Simulation summary

## fluorine incorporated in place of oxygen in the amorphous InGaZnO4 network, at an O site with original bond lengths of 1.85 and 1.86 Å (Ga–O) and 2.11 Å (Zn–O)
r²SCAN results
remark: a learned potential made the glass; not checked against measurements; one site in one model; includes a lasting rearrangement of the glass
(1−/1+) defect level below the bottom of the conduction band: -0.19 eV

## H interstitial in amorphous Ga-Zn-O (Ga:Zn = 1:5), sample #3, 150 atoms
r²SCAN results
remark: a learned potential made the glass; not checked against measurements; the RPA puts such levels lower in energy
depth of the (+1/-1) level below the conduction band edge with each charge state at its most stable site and only the hydride counted at -1: -0.74 eV
+1/-1 transition level depth below the conduction band edge, from the global-minimum site of each charge state: -0.63 eV

## single Cl-for-O substitution in an amorphous oxide with cation composition In:Ga:Zn = 4:1:1, on O site, pre-defect bond distances 1.96 Å to Zn and 2.09/2.14/2.20 Å to In
HSE06 results
remark: a learned potential made the glass; not checked against measurements; one site in one model; the ion has left its site, so it's more like an interstitial near a neutral vacancy; includes a lasting rearrangement of the glass
(1−/1+) defect level below the bottom of the conduction band: -1.02 eV

## an O vacancy in amorphous In-Ga oxide (In:Ga = 1:2), mean over 9 sites with 1 In + 2 Ga around the O site
HSE06 results
remark: a learned potential made the glass; not checked against measurements; the RPA puts such levels lower in energy; some of its traps are shallow in r2SCAN, and may ionise in a larger cell
(0/2+) defect level below the bottom of the conduction band: -0.14 eV
E_CBM − ε(+2/0), with any energy-lowering hop made in each charge state: -0.28 eV
+2/0 transition level below the conduction band, with both charges kept at one site: 0.07 eV

## amorphous indium zinc oxide (1:3 In:Zn) with one O replaced by F, mean across sites
HSE06 results
remark: a learned potential made the glass; not checked against measurements; some sites trap no further electrons; some of its traps are shallow in r2SCAN, and may ionise in a larger cell
(1−/1+) defect level below the bottom of the conduction band: -1.20 eV

## a-In-Ga-Zn-O (In:Ga:Zn = 5:1:3) containing an O_i defect, site with a peroxide configuration at q = 0, O–Zn = 2.03 Å and O–In = 2.18, 2.65 Å on one O, O–In = 2.10, 2.16 Å on the other
r²SCAN results
remark: a learned potential made the glass; not checked against measurements, and a related check on crystals missed; a single hole may be bound too weakly; one site in one model
(1−/0) defect level below the bottom of the conduction band: 0.55 eV
(2−/1−) defect level below the bottom of the conduction band: 0.47 eV
(1−/0) defect level above the top of the valence band: 0.64 eV
(2−/1−) defect level above the top of the valence band: 0.72 eV

## self-trapped holes (a peroxide at charge +2) in amorphous In-Ga-Zn oxide (In:Ga:Zn = 5:1:6), on atoms within a few Å of an O site at the top of the valence band, originally bonded to Zn at 1.96 Å, Zn at 1.98 Å, Zn at 2.00 Å, In at 2.15 Å
DD-PBE0 results
remark: a learned potential made the glass; not checked against measurements, and a related check on crystals missed; a single hole may be bound too weakly; one site in one model; includes a lasting rearrangement of the glass; a lower form of another sort isn't counted
(1+/2+) defect level below the bottom of the conduction band: 1.13 eV
(0/1+) defect level below the bottom of the conduction band: 2.37 eV
(1+/2+) defect level above the top of the valence band: 1.84 eV
(0/1+) defect level above the top of the valence band: 0.60 eV

## N on O's site in amorphous Ga2O3, at an O site originally bonded to Ga at 1.86 Å, Ga at 1.94 Å, Ga at 2.05 Å, Ga at 2.08 Å
DD-PBE0 results
remark: a learned potential made the glass; not checked against measurements, and a related check on crystals missed; a single hole may be bound too weakly; one site in one model
(0/1+) defect level below the bottom of the conduction band: 1.69 eV
(1−/0) defect level below the bottom of the conduction band: 2.17 eV
(0/1+) defect level above the top of the valence band: 3.23 eV
(1−/0) defect level above the top of the valence band: 2.75 eV